Calculations on Ta2Ge in I4/mmm with r²SCAN yield an energy of formation of -0.18 eV/atom.
With the study of a defect (r2SCAN, along one configuration coordinate), we obtain for a Mo-for-Ag substitution in triclinic Ag2CuAsO4 in P1 a defect's Huang-Rhys factor of 77.5.
Calculations on orthorhombic Co6Al5Ge in Cmmm with r²SCAN yield an energy of formation of -0.46 eV/atom.
Calculations on hexagonal Cs3Zr2I9 in P63/mmc with the study of doping limits (r2SCAN+rVV10, against HSE06's band edges) yield a n-type doping limit below the conduction-band bottom of -0.323 eV and a p-type doping limit above the valence-band top of -0.33 eV.
With r²SCAN, we obtain for the rhombohedral CaMgS2(10-14) surface in R-3m a surface energy of 0.48 J/m2.
With r²SCAN, we obtain for the orthorhombic Y5Ge4(100) surface in Cmce (remark: on (100), C next to Y, H to Ge and Y) a barrier to splitting adsorbed CH4 in r2SCAN of 0.88 eV, a barrier to splitting gaseous CH4 in r2SCAN of 0.665 eV and a transition-state energy for splitting CH4 in r2SCAN of 0.67 eV.
Calculations on tetragonal Sc2AuZn in P4/mmm with r2SCAN+rVV10 yield a net moment of 0.00 μB/atom.
With the study of a defect (r2SCAN+rVV10, against HSE06's band edges), we obtain for a H interstitial defect in trigonal Nb3SI4Cl3 in P3m1 a defect's formation energy in mid-gap, under the growth that favours it of 1.45 eV.
With a hydrogen-like model (on r2SCAN's band mass), we obtain for a Te-for-As substitution in triclinic Ga27As26N in P1 (remark: a hydrogen-like estimate) a defect's donor level by HSE06, below the conduction-band bottom of 0.01 eV and a defect's deepest level by HSE06, from the nearer band edge of 0.01 eV.
With r²SCAN, we obtain for the monoclinic In7SbSi8O28(111) surface in C2 a surface energy of 1.02 J/m2.
Calculations on the tetragonal LiPd5Cu2(101) surface in I4/mmm with the study of adsorption in the RPA (on RPBE's orbitals and structures) yield an energy of CO on one atom less that at its best other site, in the RPA of 0.18 eV.
Calculations on trigonal Na8Tl7Ni8InF48 in P312 with HSE06 (remark: the magnetic order is undecided) yield a net moment of 0.00 μB/atom.